Simulation summary

LAK with a full core hole on r²SCAN geometries run on amorphous-phase InGaZnO₄, O atom (neighbours Ga at 1.87 Å (which has 4 O), Ga at 1.93 Å (4 O), Ga at 1.93 Å (4 O)), pristine, quenched model 3, 1 eV broadening, energies calibrated against the measured ZnO peak (remark: such values missed their lab check; a learned potential made the glass) finished: onset of the O K-edge absorption (where the cross-section reaches 0.25 Mb) = 532.91 eV, centroid of the O K-edge absorption (over 528 to 548 eV) = 538.69 eV, peak energy of the O K-edge absorption (1st of 3 peaks) = 534.5 eV, peak energy of the O K-edge absorption (2nd of 3 peaks) = 541.0 eV, peak energy of the O K-edge absorption (3rd of 3 peaks) = 545.6 eV